DFT results

According to PET-MAD-S 1.6+D3(BJ) (machine-learned potential), Bi2OSe2 (P4/nmm) (pressure: 2 GPa) has a volume of 23.1 A^3/atom.
At the HSE06 level, ScAgV2O7 (C2) shows an enthalpy of formation of -2.50 eV per atom.
At the r²SCAN level, CsAlAsH (P3m1) ((0001)-plane biaxial strain: +0.8%) shows a computed band gap of 2.28 eV.
At the PBEsol level, MgSn2HgSe4 (Imma) (Imma ordering, 46% unlike pairs) shows a volume of 24.1 A^3/atom.
At the optB86b-vdW level, Sn9Si2C (P3m1) (-2.4% uniaxial strain along [1-100], other dimensions held) shows a DOS near E_F (about ±0.4 eV) of 0.224 states/eV per atom.
At the evGW@r²SCAN level, Mg4SSe2Te (Aem2) shows a computed band gap of 3.57 eV.
According to PBEsol+SOC, Ag2Cr3NbS8 (R-3m) (spins parallel) has a total magnetic moment per atom of 0.61 Bohr magnetons per atom.
At the HSE06 level, RbLi2BiCl6 (R-3) shows an electron band mass of 0.97 m_0.
According to r²SCAN, ScInGaCrO6 (R3) has a volume of 10.9 A^3/atom.
At the PET-OMat-S (machine-learned potential) level, TiMoCo5Pt (Pmm2) (remark: without LO-TO splitting) shows a top zone-centre optical mode of 259 1/cm.
At the HSE06+D3 level, C10H4Cl2N2S (P-1) (at 1.5 GPa) (remark: doubtful) shows an electron band mass of 2.12 m_0.
At the HSE06 level, HfZrPtCo (F-43m) shows a computed band gap of 0.00 eV.